{"compound": "tetragonal silver gallium sulfide", "method": "r2SCAN+rVV10", "LTC in the direction of easiest heat flow at room temperature from the phonon Boltzmann equation at the r2SCAN level [W/mK]": 0.97, "relative increase in κph at room temperature with all elements monoisotopic (r²SCAN including dispersion forces) [%]": 0.65}